r2SCAN+rVV10 predicts that C$_2$H$_{12}$N$_6$O$_6$S$_2$Zn (space group Fdd2, #43) has a mean atoms-in-molecules (AIM) basin volume for Zn of 11.3 Å3, a mean atoms-in-molecules (AIM) basin volume for C of 4.5 Å3, a mean atoms-in-molecules (AIM) basin volume for O of 16.1 Å3, a mean atoms-in-molecules (AIM) basin volume for N of 17.5 Å3, a mean atoms-in-molecules (AIM) basin volume for H of 2.8 Å3 and a mean atoms-in-molecules (AIM) basin volume for S of 13.4 Å3.

r²SCAN predicts that Ag$_2$AuGa$_2$ (space group C2/c, #15) has a mean atoms-in-molecules (AIM) basin volume for Ag of 18.1 Å3, a mean atoms-in-molecules (AIM) basin volume for Au of 22.1 Å3 and a mean atoms-in-molecules (AIM) basin volume for Ga of 14.9 Å3.

r²SCAN predicts that PrTl (space group Pm$\bar{3}$m, #221) has a mean atoms-in-molecules (AIM) basin volume for Pr of 24.8 Å3 and a mean atoms-in-molecules (AIM) basin volume for Tl of 35.3 Å3.

r²SCAN gives Hf$_3$Pd$_2$ZnAl$_3$ (space group P$\bar{6}$2m, #189) a mean atoms-in-molecules (AIM) basin volume for Hf of 14.8 Å3, a mean atoms-in-molecules (AIM) basin volume for Pd of 26.2 Å3, a mean atoms-in-molecules (AIM) basin volume for Zn of 24.1 Å3 and a mean atoms-in-molecules (AIM) basin volume for Al of 11.5 Å3.